Computed values

Q: What does PBEsol give for ordered Ba0.5Sr0.5HfO3 (No. 121) (remark: doubtful)?
A: The atomic volume is 14.0 Å³/atom.